Q: What does HSE06 give for a pair made of a substitutional carbon impurity at the oxygen site and a substitutional carbon impurity at the oxygen site (C_{O}–C_{O}) in ferroelectric orthorhombic HfO2 (charge +1, spin 1/2, on the O site with 4 Hf at a mean 2.18 Å and the O site with 4 Hf at a mean 2.18 Å, about C1 symmetry, nucleus: Hf with 6 O at 1.97 to 2.48 Å and 2 C at 2.27 to 2.29 Å, 2.27 Å from the atom with the most spin) (remark: hardly checked against measurements for such a metal; the electron may be partly the host's own; the orbital term is left out, and may be large; the isotropic part lacks core polarization)?
A: The principal ¹⁷⁷Hf hyperfine value (smallest in size) is -9.32 MHz, the principal ¹⁷⁷Hf hyperfine value (middle in size) is -24.6 MHz and the principal ¹⁷⁷Hf hyperfine value (largest in size) is -30.2 MHz.